gaseous SO2H2, name: dihydridodioxosulfur by B2GP-PLYP-D3(BJ)//ωB97X-D3(BJ) → vertical IP 12.10 eV
gaseous Hthd, name: 2,2,6,6-tetramethyl-3,5-heptanedione (enol) by B2GP-PLYP-D3(BJ)//ωB97X-D3(BJ) → vertical IP 8.77 eV, AIE 8.36 eV
gaseous ZnEtBr, name: bromo(ethyl)zinc by B2GP-PLYP-D3(BJ)//ωB97X-D3(BJ) → vertical IP 9.96 eV
gaseous BMeCl, name: chloro(methyl)boron by ωB97M-V//ωB97X-D3(BJ) (remark: not checked against measurements) → vertical IP 7.90 eV, electron affinity (vertical) 0.23 eV, adiabatic electron affinity EA_ad 0.68 eV, negative-ion vertical detachment energy 1.22 eV
gaseous CrOBr2, name: dibromooxochromium by r²SCAN-D4//ωB97X-D3(BJ) (remark: not checked against measurements) → vertical IP 9.69 eV, AIE 9.63 eV, electron affinity (vertical) 2.26 eV, adiabatic electron affinity EA_ad 2.69 eV, negative-ion vertical detachment energy 2.97 eV
gaseous GeH2Br2, name: dibromogermane by r²SCAN-D4//ωB97X-D3(BJ) (remark: this method's mean absolute error is over its lab check's limit; an electronic state is unsure) → vertical IP 10.13 eV
gaseous IrCp(C4H6), name: (butadiene)(cyclopentadienyl)iridium by PBE0-D3(BJ)//ωB97X-D3(BJ) (remark: not checked against measurements) → vertical IP 7.22 eV, AIE 6.78 eV
gaseous VO(OH)2, name: dihydroxooxovanadium by ωB97M-V//ωB97X-D3(BJ) (remark: not checked against measurements; unsure, as CCSD(T) disagrees) → vertical IP 9.33 eV
gaseous RhCl3, name: rhodium trichloride by ωB97M-V//ωB97X-D3(BJ) (remark: not checked against measurements; a ground state's spin is unsure) → vertical IP 10.26 eV, AIE 10.31 eV, electron affinity (vertical) 3.11 eV, adiabatic electron affinity EA_ad 4.24 eV
gaseous Al(tBu)2, name: bis(tert-butyl)aluminium by CCSD(T)//ωB97X-D3(BJ) (remark: not checked against measurements) → vertical IP 6.51 eV, electron affinity (vertical) 0.86 eV, adiabatic electron affinity EA_ad 1.21 eV, negative-ion vertical detachment energy 1.45 eV
gaseous Ga(allyl)Me2, name: (allyl)dimethylgallium by CCSD(T)//ωB97X-D3(BJ) (remark: not checked against measurements) → vertical IP 8.53 eV, AIE 7.65 eV, adiabatic electron affinity EA_ad 0.13 eV, negative-ion vertical detachment energy 0.85 eV
gaseous RuF3Cl, name: chlorotrifluororuthenium by B2GP-PLYP-D3(BJ)//ωB97X-D3(BJ) (remark: not checked against measurements; a ground state's spin is unsure) → vertical IP 12.08 eV, AIE 10.65 eV, electron affinity (vertical) 4.01 eV, adiabatic electron affinity EA_ad 4.48 eV